First-principles data

r2SCAN-D4/SMD//B3LYP-D4 run on Si-N bond-breaking reaction in wet etching of silicon nitride by aqueous HF plus H₃O⁺ (cluster model Si(NHSiH₃)₂F-NHSiH₃), 3 extra explicit H2O, [preassociated etchant] = 1 M, associative mechanism (remark: this method missed its lab check) finished: Gibbs energy of the second intermediate relative to the separated reactants (adduct, 25 °C) = -17.8 kJ/mol